Simulation summary

rigid-ion Morse (force field) gives the tetragonal TiSrO3(100) surface (space group I4/mcm) (11.1 Å thick film) (remark: doubtful) a surface energy of 1.66 J/m². PBEsol gives the (11-20) surface of Zr2Co2PSb (space group R3m) (6.3 Å film) a WF of 3.63 eV. PBE predicts that an isolated sheet of BiSbTe3 has a valence band maximum below the vacuum level of 5.21 eV. PBE gives the Sn2AsI(11-20) surface (space group R-3m) (6.4 Å thick film) a WF of 4.26 eV.